First-principles data

According to DFT-PBEsol, Ge substituting for P (site 3 of 4) in In5AlP4As2 (Pm) (1 in 16) (remark: doubtful) has a substitution energy E_sub of 1.37 eV. At the DFT-r2SCAN level, an arsenic substitutional on tellurium (site 2 of 2) in ordered BaSe₀.₂₅Te₀.₇₅ (Pmmm, orthorhombic) (1 in 12) shows a M_tot per cell of 1 μ_B and a largest atomic spin magnetic moment of 0.668 μ_B. According to DD-r2SCANH, a neutral strontium vacancy defect in Sr₂CuF₆ (Cmce, orthorhombic) (36-atom cell) has a calculated E_gap (HOMO-LUMO) of 3.626 eV and a largest atomic spin magnetic moment of 0.869 μ_B. At the MACE-MPA-0 (machine-learned potential) level, Pt3Sn4 (C2/m) shows an average volume per atom of 21.8 Å3/atom.